Calculated properties

Crystal	System	Functional	Remark	Electric quadrupole coupling constant C_Q of the O-17 nucleus [MHz]	η (EFG)
amorphous InGaZnO4 of low density (5.24 g/cm³)	O atom (bonded to 2 Ga and 1 Zn; 2.96 Å from the defect) at an O vacancy holding one H (charge -1; as H on metal; the missing O was bonded to 1 In, 1 Ga and 1 Zn; nearest metals Zn at 1.6 Å, Ga at 2.1 Å, In at 2.7 Å, In at 3.6 Å and In at 3.7 Å)	r2SCAN	such values missed their lab check; a learned potential made the glass; metals trap two of the electrons, and in HSE06 such forms are almost never as stable as charge +1; includes a lasting rearrangement of the glass	5.73	0.60